A neutral Mn-on-Cu antisite (4-fold site) in MnCu2O5 in C2/m (32-atom cell) was studied in vdW-DF2, where its D(E) averaged from about 0.4 eV below to about 0.4 eV above EF equals 0.476 states/eV per atom, its spin polarization ratio near the Fermi energy equals 34.31 %, its net spin magnetic moment per cell equals 3.566 Bohr magnetons and its maximum spin magnetic moment on a single atom equals 2.646 Bohr magnetons. Ga_Zn in Cu7Zn in No. 225 (sublattice concentration 1/4) was studied in DFT (PBEsol), where its D(E) averaged from about 0.4 eV below to about 0.4 eV above EF equals 0.291 states/eV per atom. As_N in Ti2ZnN MAX phase (sublattice concentration 1/8) was studied in r2SCAN meta-GGA, where its D(E) averaged from about 0.4 eV below to about 0.4 eV above EF equals 0.533 states/eV per atom. Within GAM, Hf3ZnP in No. 63 (remark: doubtful: it relaxed to a cell whose proportions differ from the given one's by over 8%) is found to have a D(E) averaged from about 0.4 eV below to about 0.4 eV above EF of 0.619 states/eV per atom. Within DFT (PBEsol), FeCo7Pt8 in No. 12 is found to have a D(E) averaged from about 0.4 eV below to about 0.4 eV above EF of 1.124 states/eV per atom, a spin polarization ratio near the Fermi energy of -52.74 % and a maximum spin magnetic moment on a single atom of 2.970 Bohr magnetons. Ti_V in CaV2O4 in No. 63 (sublattice concentration 1/12) was studied in HSE06 hybrid DFT, where its D(E) averaged from about 0.4 eV below to about 0.4 eV above EF equals 0.048 states/eV per atom, its spin polarization ratio near the Fermi energy equals 88.07 %, its net spin magnetic moment per cell equals 23 Bohr magnetons and its maximum spin magnetic moment on a single atom equals 1.717 Bohr magnetons. Within DFT (PBEsol), neutral Pd_Hf in HfPd6In in No. 123 (supercell of 32 atoms) is found to have a D(E) averaged from about 0.4 eV below to about 0.4 eV above EF of 0.709 states/eV per atom. I_Se (site 2 of 2) in Y6Ge2SbSe3 in No. 2 (sublattice concentration 1/12) was studied in r2SCAN meta-GGA, where its D(E) averaged from about 0.4 eV below to about 0.4 eV above EF equals 0.230 states/eV per atom. Within DFT-LDA, V3W in No. 225 is found to have a D(E) averaged from about 0.4 eV below to about 0.4 eV above EF of 1.364 states/eV per atom. Neutral Al_Fe (14-fold site) in Fe4CoAl in No. 123 (supercell of 24 atoms) was studied in r2SCAN meta-GGA, where its D(E) averaged from about 0.4 eV below to about 0.4 eV above EF equals 0.551 states/eV per atom, its spin polarization ratio near the Fermi energy equals -44.15 %, its net spin magnetic moment per cell equals 45.03 Bohr magnetons and its maximum spin magnetic moment on a single atom equals 2.903 Bohr magnetons. Mg_Al (site 3 of 3) in Ga5Al3N6P2 in No. 8 (sublattice concentration 1/6) was studied in HSE06 hybrid DFT, where its D(E) averaged from about 0.4 eV below to about 0.4 eV above EF equals 0.048 states/eV per atom. Within r²SCAN+SOC, neutral Ag_i in Ba2MgAg3Zn4 in No. 115 (supercell of 30 atoms) is found to have a D(E) averaged from about 0.4 eV below to about 0.4 eV above EF of 0.519 states/eV per atom. MnGa4Al in No. 140 was studied in DFT-LDA, where its D(E) averaged from about 0.4 eV below to about 0.4 eV above EF equals 0.674 states/eV per atom, its spin polarization ratio near the Fermi energy equals -5.05 % and its maximum spin magnetic moment on a single atom equals 1.034 Bohr magnetons. A neutral B interstitial in MgPt5Ga in P4/mmm (28-atom cell) was studied in N12, where its D(E) averaged from about 0.4 eV below to about 0.4 eV above EF equals 0.650 states/eV per atom. SrCaGe2N2 in P21/m was studied in HSE06 hybrid DFT, where its D(E) averaged from about 0.4 eV below to about 0.4 eV above EF equals 0.154 states/eV per atom. Ag12InAu3 in Fmm2 was studied in SG4, where its D(E) averaged from about 0.4 eV below to about 0.4 eV above EF equals 0.273 states/eV per atom. Fe8Pt4NiPd in No. 38 was studied in r²SCAN-L, where its D(E) averaged from about 0.4 eV below to about 0.4 eV above EF equals 0.860 states/eV per atom, its spin polarization ratio near the Fermi energy equals -21.27 % and its maximum spin magnetic moment on a single atom equals 2.837 Bohr magnetons. ZrTiPd6 in P63/mmc was studied in HISS, where its D(E) averaged from about 0.4 eV below to about 0.4 eV above EF equals 0.214 states/eV per atom and its mixing enthalpy with respect to P63/mmc TiPd3 and P63/mmc ZrPd3 equals 8.708 meV per atom. Within DFT (PBEsol), Pt_Pd (15-fold site) in V3Pd4 in No. 65 (sublattice concentration 1/16) is found to have a D(E) averaged from about 0.4 eV below to about 0.4 eV above EF of 0.876 states/eV per atom. Y7Pt2Se2 in No. 44 was studied in DFT (PBEsol), where its D(E) averaged from about 0.4 eV below to about 0.4 eV above EF equals 0.842 states/eV per atom. I substituting for Te (12-fold site) in Pd20Te7 in R-3 (1 in 14) was studied in HSE06 hybrid DFT, where its D(E) averaged from about 0.4 eV below to about 0.4 eV above EF equals 0.331 states/eV per atom. Within rMS-RPBEl, Ca3Mg2Al in No. 10 is found to have a D(E) averaged from about 0.4 eV below to about 0.4 eV above EF of 0.659 states/eV per atom. Within GAM, Hf_Zr in Zr2Fe3Si in No. 194 (doped with 8.33% hafnium) is found to have a D(E) averaged from about 0.4 eV below to about 0.4 eV above EF of 0.621 states/eV per atom, a spin polarization ratio near the Fermi energy of -0.86 %, a net spin magnetic moment per cell of 27.34 Bohr magnetons and a maximum spin magnetic moment on a single atom of 1.962 Bohr magnetons. Within DFT-LDA, Ga5N3P2 in R3m is found to have a D(E) averaged from about 0.4 eV below to about 0.4 eV above EF of 0.055 states/eV per atom.